DFT results

| formula | symmetry | case | functional | remark | result |
|---|---|---|---|---|---|
| LiMgCl$_{2}$Br | #11 | neutral Li vacancy defect (Vac$_\text{Li}$), supercell of 30 atoms | DD-r2SCANH | - | total magnetic moment per cell 1 μB |
| MgCdSn$_{2}$As$_{4}$ | #82 | substitutional Au impurity at the Cd site (Au$_\text{Cd}$), 1 of 8 replaced | r2SCAN+rVV10+SOC | doubtful: it includes the strain energy of another functional's geometry | energy of substitution 1.33 eV |
| Ag9In2Bi | P4/mmm | neutral Ag vacancy (site 1 of 4), 24-atom cell | DFT (PBEsol) | - | DOS within ~0.4 eV of E$_{F}$ 0.320 states/eV per atom |
| α-MoB2 | P6/mmm | N substituting for B, 12.5% N | DFT (PBEsol) | - | DOS within ~0.4 eV of E$_{F}$ 0.342 states/eV per atom |
| Zr2WTi2C5 | R-3m | B substituting for C (next to 6 Ti), 1 in 20 | r2SCAN+SOC | doubtful: it includes the strain energy of another functional's geometry | energy of substitution 1.11 eV |
| ZrNiGe | #62 | - | DFT-LDA | - | DOS within ~0.4 eV of E$_{F}$ 0.493 states/eV per atom |
| Y3Au2Ga | P4/mmm | - | HSE12+SOC | - | DOS within ~0.4 eV of E$_{F}$ 0.393 states/eV per atom |
| RhPt$_{2}$(001) | #141 | thickness t = 11.6 Å | DFT-LDA | - | DOS within ~0.2 eV of E$_{F}$ 1.977 states/eV per atom |
| KTlCl$_{2}$(11$\bar{2}$0) | #160 | thickness t = 10.8 Å | DFT (PBEsol) | - | electron affinity (EA) 1.82 eV |
| MoCoGa(110) | #216 | thickness t = 11.8 Å | r2SCAN meta-GGA | - | E$_{vac}$ − E$_{F}$ 4.47 eV |
| CsGaSe2 | C2/c | Bi substituting for Se, 1 in 16 | r2SCAN meta-GGA | - | total magnetic moment per cell 1 μB; maximum spin magnetic moment on a single atom 0.346 μB |
| Ti$_{12}$C$_{3}$ON$_{2}$ | #35 | - | r2SCAN meta-GGA | - | bulk modulus B 202 GPa |
| Hf$_{3}$TiZr$_{4}$O$_{4}$ | #156 | - | r2SCAN meta-GGA | - | bulk modulus B 179 GPa |
| Fe$_{2}$Pd$_{6}$Au | #69 | neutral Pd on the Fe site (Pd$_\text{Fe}$), 27-atom simulation cell, with respect to the elemental phases | r2SCAN+rVV10 | doubtful: it includes the strain energy of another functional's geometry | energy of formation 0.14 eV |
| Mg$_{3}$ZrCu$_{4}$(10$\bar{1}$0) | #166 | thickness t = 6.4 Å | DFT (PBEsol) | - | surface energy γ 1.53 J m-2 |
| Ba$_{2}$TiMnSe$_{6}$ | - | (10-10) film, ~12 Å thick, outermost Se replaced by S | r2SCAN meta-GGA | - | magnetic moment 0.29 Bohr magnetons per atom |
| Fe$_{5}$Si | #164 | - | r2SCAN meta-GGA | - | DOS within ~0.4 eV of E$_{F}$ 0.650 states/eV per atom; spin polarisation of the electronic states near the Fermi level -34.32 %; maximum spin magnetic moment on a single atom 2.547 μB |
| HfTiN$_{2}$(11$\bar{2}$0) | #166 | thickness t = 4.6 Å | HSE06 hybrid DFT | - | DOS within ~0.2 eV of E$_{F}$ 0.505 states/eV per atom |
| Ti$_{2}$TaMo$_{2}$(0001) | #166 | thickness t = 9.2 Å | r2SCAN meta-GGA | - | average nearest-neighbor distance 2.631 Å; height difference between the highest and lowest nuclei in the film 7.855 Å; separation of the closest pair of atoms 2.593 Å |
| Cu2MoSe4 | - | V substituting for Mo in a sheet, 1 in 4 | r2SCAN meta-GGA | - | E$_{vac}$ − E$_{F}$ 5.60 eV |
| RuNi2Cu2 | R-3m | (11-20) surface, 6.4 Å film | DFT (PBEsol) | - | DOS within ~0.2 eV of E$_{F}$ 1.132 states/eV per atom; spin polarisation of the electronic states near the Fermi level -19.41 %; maximum spin magnetic moment on a single atom 0.413 μB |
| La$_{2}$Pt$_{3}$AgSi$_{4}$ | #115 | neutral Si on the Pt site (Si$_\text{Pt}$) (5-fold site), 40-atom simulation cell, with respect to the elemental phases | MACE-MPA-0 (machine-learned potential) | - | energy of formation 1.71 eV |
| In$_{2}$Ga$_{2}$SeS$_{3}$ | #42 | - | SCAN+rVV10 | doubtful: it includes the strain energy of another functional's geometry | alloy formation enthalpy from the I4/mcm parent compounds InGaSe$_{2}$ and InGaS$_{2}$ 3.466 meV per atom |
| MnFe14Ge | Cmmm | neutral Ge-on-Fe antisite (site 4 of 6), 32-atom cell, from the pure elements | r2SCAN meta-GGA | - | energy of formation -0.52 eV |